DFT results

According to PBEsol, interstitial C at the coincidence interface of Si-terminated NiSi2(111) with Ta-terminated WC-type TaN(0001) (one solute atom per 0.88 nm², matched at 7:12 surface cells, rotated by 10.9°, TaN strained by -1% and -1%) (remark: not checked against measurements; an idealized interface, with no sites tried inside the TaN) has a segregation energy from an interstitial site in bulk NiSi2 (negative if bound) (most stable site) of -2.64 eV.

At the r2SCAN level, an interstitial H solute at the [001] Σ5 (310) symmetric tilt grain boundary in C1 NiSi₂ (areal solute density 1/0.92 nm⁻²) (remark: not checked against measurements) shows a segregation energy from an interstitial site in bulk NiSi2 (negative if bound) (most stable site) of -1.26 eV.

At the r2SCAN level, interstitial N at the metastable form of the coincidence interface of Si-terminated NiSi2(111) with O-terminated α-quartz SiO2(0001) (Γ = 1/0.88 atoms/nm², 7:4 interface supercell, twisted by 19.1°, SiO₂ lattice strained 2.4% and 2.4%) (remark: not checked against measurements; an idealized interface, with no sites tried inside the SiO2; the partner has distorted; the clean interface may be only metastable) shows a segregation energy from an interstitial site in bulk NiSi2 (negative if bound) (most stable site) of -2.86 eV.

At the RPBE level, interstitial C at the metastable form of the coincidence interface of Si-terminated NiSi2(111) with N-terminated TiN(111) (one solute atom per 0.88 nm², matched at 7:12 surface cells, rotated by 10.9°, TiN strained by -2.8% and -2.8%) (remark: not checked against measurements; an idealized interface, with no sites tried inside the TiN; the clean interface may be only metastable) shows a segregation energy from an interstitial site in bulk NiSi2 (negative if bound) (most stable site) of -2.17 eV.